First-principles data

Task: estimate the r2SCAN+SOC result for IrRhAl4 in C2/m (remark: doubtful: it includes the strain energy of another functional's geometry).
Answer: formation energy -0.82 eV/atom

Task: estimate the LDA result for CaMgAu5 in I-4m2 (remark: doubtful: it includes the strain energy of another functional's geometry).
Answer: formation energy -0.52 eV/atom

Task: estimate the PET-OMat-S (machine-learned potential) result for HgZnTe2 in Pmn21.
Answer: formation energy -0.31 eV/atom

Q: What does LDA give for TaRh in P4/mmm (remark: doubtful: it includes the strain energy of another functional's geometry)?
A: The formation energy is -0.47 eV/atom.

Q: What does r2SCAN give for YbNi2Ge2 in I4/mmm (remark: doubtful)?
A: The formation energy is -0.63 eV/atom.

Q: What does r2SCAN give for Ca2MgO3 in Immm?
A: The formation energy is -3.04 eV/atom.

Task: estimate the PET-OMat-S (machine-learned potential) result for LaAgSeTe in P21/c.
Answer: formation energy -1.22 eV/atom

Task: estimate the r2SCAN+rVV10 result for beta′-MoO3 in P21/c (remark: doubtful: it includes the strain energy of another functional's geometry).
Answer: formation energy -2.10 eV/atom
In the lab, MoO3 (Pnma) shows a formation enthalpy of -180 kcal/mol.

Q: What does PBEsol give for Ru2RhAl3 in P-3m1?
A: The formation energy is -0.81 eV/atom.

Task: estimate the vdW-DF-C09 result for Li8ZnCdN4 in P2/m (remark: doubtful: it includes the strain energy of another functional's geometry).
Answer: formation energy -0.54 eV/atom

Q: What does r2SCAN+rVV10 give for a 2D form of NiTa2Se6 in C2/m (1 layer) (remark: doubtful: it includes the strain energy of another functional's geometry)?
A: The formation energy is -0.68 eV/atom.

Q: What does SOGGA give for PdAu8Zn6 in R-3 (remark: doubtful: it includes the strain energy of another functional's geometry)?
A: The formation energy is -0.12 eV/atom.

Task: estimate the MACE-MPA-0 (machine-learned potential) result for Ta5WSn2 in P-4m2.
Answer: formation energy -0.04 eV/atom

Task: estimate the MS1 result for platinum ditelluride in Pnma (remark: doubtful: it includes the strain energy of another functional's geometry).
Answer: formation energy -0.42 eV/atom
In the lab, PtTe2 (P-3m1) shows a formation enthalpy of -0.202 eV/atom (298 K).

Task: estimate the OFR2 result for Hg2ZnTe3 in P3m1 (remark: doubtful: it includes the strain energy of another functional's geometry).
Answer: formation energy -0.25 eV/atom

Task: estimate the PBEsol result for Ni5SnAs2 in Immm.
Answer: formation energy -0.30 eV/atom

Q: What does MS0 give for Ca2Mg3InZn8 in P-4m2 (remark: doubtful: it includes the strain energy of another functional's geometry)?
A: The formation energy is -0.20 eV/atom.

Q: What does r2SCAN+D3(BJ) give for Cs2SnBrI3 in Immm?
A: The formation energy is -1.53 eV/atom.

Task: estimate the SCAN+rVV10 result for BaSiO3 in R-3m.
Answer: formation energy -3.13 eV/atom
When BaSiO3 (P212121) is measured, the formation enthalpy is -1618 kJ/mol (298 K).

Task: estimate the r2SCAN result for Ru2RhCo3 in P3m1.
Answer: formation energy 0.08 eV/atom

Q: What does PBEsol give for L12 MnPd3 in Pm-3m?
A: The formation energy is -0.18 eV/atom.

Q: What does rMS-RPBEl give for Sr2RuH6 in Fm-3m?
A: The formation energy is -0.54 eV/atom.

Q: What does r2SCAN+D4 give for Al2InGaTe2Se2 in Pm (remark: doubtful: it includes the strain energy of another functional's geometry)?
A: The formation energy is -0.56 eV/atom.

Task: estimate the PBEsol result for Cd5ZnSe6 in P31m.
Answer: formation energy -0.57 eV/atom